Q: What does DFT (PBEsol) give for delafossite InCuO<sub>2</sub> (-2% biaxial strain in the (0001) plane)?
A: The calculated smallest direct gap is 0.711 eV.

Task: estimate the EAM (force field) result for TiCu (space group R-3m) (remark: doubtful: it relaxed to a cell whose proportions differ from the given one's by over 8%; without LO-TO splitting).
Answer: highest zone-center phonon frequency 284 cm-1